Calculated properties

| Compound | Symmetry | Theory | Volume [Å³/atom] |
|---|---|---|---|
| Sc4S | R-3m, no. 166 | r²SCAN+rVV10 | 23 |